DFT results

Within r2SCAN, skutterudite CoSb$_3$ is found to have a Frohlich constant for electrons of 0.080, an electron polaron binding energy E$_p$ of 2.3 meV, a m*$_{pol}$ (electron) of 0.21 m_e, a hole Fröhlich coupling constant of 0.057, a hole polaron binding energy of 1.7 meV and a h⁺ polaron eff. mass of 0.10 m_e.
SrY2O4 (Cmcm) was studied in r2SCAN, where its Frohlich constant for electrons equals 2.70, its electron polaron binding energy E$_p$ equals 177 meV, its m*$_{pol}$ (electron) equals 1.3 m_e, its hole Fröhlich coupling constant equals 5.95 and its mean polar LO phonon energy equals 64 meV.
InGaSe3 (Cmc21) was studied in r2SCAN+rVV10 and r2SCAN, where its Frohlich constant for electrons equals 0.455, its electron polaron binding energy E$_p$ equals 12 meV, its m*$_{pol}$ (electron) equals 0.16 m_e, its hole Fröhlich coupling constant equals 1.08, its hole polaron binding energy equals 28 meV and its h⁺ polaron eff. mass equals 0.82 m_e.
CaSn2O3 (Pnma) was studied in r2SCAN+rVV10 and r2SCAN, where its Frohlich constant for electrons equals 1.01, its electron polaron binding energy E$_p$ equals 64 meV, its m*$_{pol}$ (electron) equals 0.63 m_e, its hole Fröhlich coupling constant equals 1.55, its hole polaron binding energy equals 98 meV and its h⁺ polaron eff. mass equals 1.7 m_e.